Simulation summary

B2GP-PLYP-D3(BJ)//ωB97X-D3(BJ) predicts that Cl atom elimination from ZrClBr upon gas-phase electron capture to leave the ZrBr⁻ anion (remark: not checked against measurements; spin-contaminated) has an Eth (thermochemical, 0 K) of 4.30 eV.